According to r2SCAN-L, β-Sn has a near-Fermi-level density of states (DOS, window half-width ≈ 0.2 eV) of 0.471 states/eV per atom and a ⟨vF⟩ of 12.46 10⁵ m/s.

At the r2SCAN meta-GGA level, rhombohedral AlGa2In2As5 [R3m, #160] (remark: without LO-TO splitting) shows a highest phonon wavenumber at q = 0 (without LO–TO splitting) of 365 cm^-1.